DFT results

the gas-phase dissociation CrCp(NH2)⁻ → CrCp⁻ + NH2 was studied in ωB97M-V//ωB97X-D3(BJ) (remark: not checked against measurements), where its reaction energy for dissociation at 0 K equals 3.15 eV.